Within r²SCAN, an O atom (bonded to 2 In and 2 Zn at 1.99 to 2.12 Å) in amorphous phase of InGaZnO4 (270 K/ps quench) (defect-free, quenched sample 6) (remark: such values missed their lab check; a learned potential made the glass; the sign means little, as η is near 1) is found to have a ¹⁷O QCC (C_Q) of -2.62 MHz and an EFG asymmetry parameter η of 0.96.
An O atom (bonded to 1 Ga and 3 Zn at 1.86 to 2.47 Å) in amorphous In-Ga-Zn-O (In:Ga:Zn = 1:3:6) (defect-free, quenched sample 4) was studied in LAK on r2SCAN geometries (remark: such values missed their lab check; a learned potential made the glass), where its ¹⁷O QCC (C_Q) equals 2.63 MHz.
Within LAK on r2SCAN geometries, an O atom (bonded to 2 In and 2 Zn; 2.61 Å from the defect) at interstitial H (charge -1; as H on metal; nearest metals Zn at 1.7 Å, In at 2.0 Å, Ga at 2.9 Å, Zn at 2.9 Å and Zn at 3.2 Å) in amorphous In-Ga-Zn-O (In:Ga:Zn = 3:1:2) (remark: such values missed their lab check; a learned potential made the glass; usually not the lowest form at this charge) is found to have a ¹⁷O QCC (C_Q) of -1.03 MHz.
An O atom (bonded to 3 In and 1 Ga; 3.12 Å from the defect) at an O vacancy (charge 0; the missing O was bonded to 1 In and 2 Ga; nearest metals Ga at 1.4 Å, Ga at 1.6 Å, In at 2.6 Å, In at 3.8 Å and In at 3.9 Å) in amorphous oxide of In and Ga in the atomic ratio 1:1 was studied in r²SCAN (remark: such values missed their lab check; a learned potential made the glass), where its ¹⁷O QCC (C_Q) equals 4.68 MHz and its EFG asymmetry parameter η equals 0.26.
An O atom (bonded to 2 In and 1 Ga; to 3 In and 1 Ga without the defect; 2.84 Å from the defect) at an O vacancy holding one H (charge -1; as H on metal; the missing O was bonded to 2 In and 1 Ga; nearest metals In at 2.0 Å, In at 2.0 Å, In at 3.4 Å, In at 3.4 Å and In at 3.5 Å) in amorphous In-Ga oxide (In:Ga = 3:1) was studied in LAK on r2SCAN geometries (remark: such values missed their lab check; a learned potential made the glass; metals trap two of the electrons, and in HSE06 such forms are almost never as stable as charge +1), where its ¹⁷O QCC (C_Q) equals 4.31 MHz.
Within HSE06 on r2SCAN geometries, an O atom (bonded to 3 In and 1 Ga; 3.63 Å from the defect) at interstitial H (charge -1; as a hydroxyl; nearest metals In at 2.6 Å, In at 2.7 Å, Ga at 2.9 Å, Ga at 3.0 Å and Ga at 3.2 Å) in amorphous oxide of In and Ga in the atomic ratio 1:2 (remark: such values missed their lab check; a learned potential made the glass; metals trap two of the electrons, and in HSE06 such forms are almost never as stable as charge +1; includes a lasting rearrangement of the glass) is found to have a ¹⁷O QCC (C_Q) of 2.52 MHz.
An O atom (bonded to 3 In and 1 Zn at 2.01 to 2.28 Å) in amorphous In-Ga-Zn-O (In:Ga:Zn = 3:1:1) (defect-free, quenched sample 3) was studied in LAK on r2SCAN geometries (remark: such values missed their lab check; a learned potential made the glass), where its ¹⁷O QCC (C_Q) equals -2.86 MHz.
Within r²SCAN, an O atom (bonded to 1 In, 1 Ga and 2 Zn; 3.34 Å from the defect) at an O vacancy holding one H (charge +1; as H on metal; the missing O was bonded to 3 In and 1 Zn; nearest metals Zn at 1.9 Å, In at 2.2 Å, In at 2.4 Å, In at 2.6 Å and In at 3.5 Å) in amorphous In-Ga-Zn-O (In:Ga:Zn = 2:1:1) (remark: such values missed their lab check; a learned potential made the glass) is found to have a ¹⁷O QCC (C_Q) of 2.46 MHz and an EFG asymmetry parameter η of 0.85.
Within LAK on r2SCAN geometries, an O atom (bonded to 2 In and 2 Ga; 3.42 Å from the defect) at an O vacancy (charge 0; the missing O was bonded to 1 In and 2 Ga; nearest metals Ga at 1.6 Å, Ga at 1.7 Å, In at 2.0 Å, Ga at 3.0 Å and Ga at 3.3 Å) in amorphous In-Ga-Zn-O (In:Ga:Zn = 1:4:1) (remark: such values missed their lab check; a learned potential made the glass; the sign means little, as η is near 1) is found to have a ¹⁷O QCC (C_Q) of -2.23 MHz.
Within LAK on r2SCAN geometries, an O atom (bonded to 2 In and 1 Ga; 3.03 Å from the defect) at interstitial H (charge -1; as a hydroxyl; nearest metals Ga at 2.3 Å, Ga at 2.8 Å, In at 2.9 Å, Zn at 2.9 Å and In at 3.3 Å) in amorphous In-Ga-Zn oxide (In:Ga:Zn = 2:2:1) (remark: such values missed their lab check; a learned potential made the glass; metals trap two of the electrons, and in HSE06 such forms are almost never as stable as charge +1; includes a lasting rearrangement of the glass) is found to have a ¹⁷O QCC (C_Q) of 5.39 MHz.